Computed values

GaN (wurtzite), La content 8.33% of cation sites, (0001)-oriented film at +1% biaxial strain, single Ga44La4N48 special quasirandom structure
functional: r2SCAN+rVV10
crystallographic density: 6.112 g cm⁻³
effective IR-active phonon frequency for E ⊥ c: 490 cm-1
effective IR-active phonon frequency for E ∥ c: 467 cm-1